With r²SCAN, we obtain for SmLiP₄O₁₂ (space group C2/c, No. 15) a formation energy per atom of -2.7 eV/atom.